DFT results

1. InGaAl2P4 (Pmm2), substitutional Si on the Ga site, 1-in-4 replacement: PET-OMat-S (machine-learned potential) substitutional energy 0.7 eV
2. GeSbTe3, 2D sheet: r²SCAN DOS near EF (about ±0.4 eV) 0.468 states/eV per atom